DFT results

formula  symmetry  system  method  remark  net magnetization [μB per atom]
tetragonal CoLi2Sr2O2S2  I4/mmm  -  OFR2  -  0.16
tetragonal CdTiMg2  P4/mmm  -  AM05  not the ground state  0.00
Ba2SrRuO6  I4/m  -  PBEsol+SOC  not the ground state  0.20
tetragonal Co2Sc3Mg  P4/mmm  -  PBEsol+SOC  -  0.14
orthorhombic copper germanate  -  +0.5% (001) biaxial strain  rVV10  not the ground state  0.20
tetragonal RuVHf4  P4/mmm  -  optPBE-vdW  not the ground state  0.44
orthorhombic Ga2Co3Ge  Cmmm  sheared by +2.4% between the [100] and [001] axes  r²SCAN  -  0.32
tetragonal GaFe7  I4/mmm  +3% (110) biaxial strain  OFR2  -  2.14
LaCoNiP2  I-4m2  -  GGA-PBEsol  -  0.22
cubic CoMn2Si  F-43m  same cell size and shape as Mn2RuSi  LDA  doubtful: a control may not isolate what it is meant to, or may not be quite as described  0.75
cubic InFeBa2O6  Fm-3m  -  LDA  not the ground state  0.32
monoclinic PdNiCo4Fe6  C2/m  -  GGA-PBEsol  -  2.04